crystal; symmetry; case; theory; remark; interaction energy of the pair (negative for attraction) [eV]
Ir8Al7Co; No. 139; close pair; HSE06; doubtful: it includes the strain energy of another functional's geometry; 0.494